Crystal & Space group & Case & Functional & Remark & Ionization potential [eV] & measured \\
\hline
Ag2 In1 O4 Sc1 & P-3m1, #164 & (11-20) facet, d_slab = 8.1 Å & GGA-PBEsol & - & 4.9 & - \\
Br4 Cr1 Li1 & - & neutral chromium antisite on the lithium site (Cr_{Li}) in a sheet, supercell of 36 atoms & HISS & doubtful & 6.1 & - \\
Lu1 O4 Y1 & Cm, #8 & (010) facet, d_slab = 3.6 Å & TM & - & 4.6 & - \\
Rb2AgNbS4 & - & (010) film, about 14 Å thick, with Se for the outermost S & r²SCAN & - & 5.0 & - \\
In2Se5 & I4/m & (100) surface, 10.9 Å film & BLYP+D3 & - & 5.5 & - \\
Mg1 Mn2 O8 & - & rhenium replacing manganese (Re_{Mn}) in a sheet, 1/6 substitution & PBEsol+U & doubtful & 8.5 & - \\
Hf1 S4 Sr2 & Pbam, #55 & (100) facet, d_slab = 10.9 Å & optPBE-vdW & - & 5.3 & - \\
α-cristobalite SiO2 & - & (001) facet, d_slab = 12.3 Å & GGA-PBEsol & - & 8.1 & SiO2 (amorphous): ionisation energy 9.4 eV \\